Computed values

Compound	Symmetry	System	Method	Nearest-neighbour Mn–Si distance, charge state +1 [Å]	Distance of the Mn atom from the lattice site, charge +1 [Å]	Nearest-neighbour Mn–Si distance, charge state 0 [Å]	Distance of the Mn atom from the lattice site, charge 0 [Å]	Nearest-neighbour Mn–Si distance, charge state -1 [Å]	Distance of the Mn atom from the lattice site, charge -1 [Å]
GeSi3	P-4m2	Ge-site Mn, an ordered alloy	HSE06 hybrid DFT	2.48	0.04	2.44	0.05	2.43	0.03
Si	-	substitutional Mn	HSE06 hybrid DFT	2.46	0.10	2.43	0.01	2.41	0.04